## gallium nitride, Cd_Ga–Ca_Ga, charge +1, spin 3/2, about C1 symmetry, nucleus: Ga with 4 N at 1.91 to 1.95 Å, 4.09 Å from the atom with the most spin
HSE06 results
remark: a state with opposed spins is lower; the ground state is unsure; the isotropic part lacks core polarization
principal value of A(⁶⁹Ga) closest to zero: -32.2 MHz
⁶⁹Ga A-tensor eigenvalue of intermediate magnitude: -33.1 MHz
principal value of A(⁶⁹Ga) with the greatest magnitude: -33.9 MHz